Lu(SeO3)F (space group #11) by DFT (r2SCAN) (remark: elastically unstable) → elastic stiffness C11 182 GPa, elastic stiffness C12 15.0 GPa, elastic stiffness C13 28.1 GPa, elastic stiffness C22 195 GPa, elastic stiffness C23 39.2 GPa, elastic stiffness C33 159 GPa
tetragonal potassium trifluoromanganate (space group #140) by r2SCAN+U → elastic stiffness C11 91.0 GPa, elastic stiffness C12 44.3 GPa, elastic stiffness C13 48.4 GPa, elastic stiffness C33 129 GPa, elastic stiffness C44 20.2 GPa, elastic stiffness C66 39.7 GPa
indium tantalum niobium sulfide (In2TaNb2S6) (space group #155) by r2SCAN+rVV10 → elastic stiffness C11 154 GPa, elastic stiffness C12 39.7 GPa, elastic stiffness C13 9.8 GPa, elastic stiffness C33 28.5 GPa, elastic stiffness C44 16.6 GPa, elastic stiffness C14 1.0 GPa
palladium difluoride (space group #14) by r2SCAN+rVV10 → elastic stiffness C46 -0.1 GPa
Sc2Mg2Ag2AuZn (space group #115) by DFT (r2SCAN) → elastic stiffness C11 146 GPa, elastic stiffness C12 36.2 GPa, elastic stiffness C13 71.9 GPa, elastic stiffness C33 110 GPa, elastic stiffness C44 55.6 GPa, elastic stiffness C66 19.4 GPa
Na2Nb4O7(SeO3)4 (space group P-1) by DFT (r2SCAN) → elastic stiffness C24 2.6 GPa, elastic stiffness C25 0.0 GPa, elastic stiffness C26 -26.3 GPa, elastic stiffness C34 22.9 GPa, elastic stiffness C35 -1.1 GPa, elastic stiffness C36 -11.5 GPa
strontium metaborate (space group #14) by DFT (r2SCAN) → elastic stiffness C44 93.8 GPa, elastic stiffness C55 64.5 GPa, elastic stiffness C66 76.0 GPa, elastic stiffness C15 -13.9 GPa, elastic stiffness C25 -9.2 GPa, elastic stiffness C35 -42.9 GPa
sodium vanadium oxide (NaVO2) (space group #12) by r2SCAN+U → elastic stiffness C46 14.3 GPa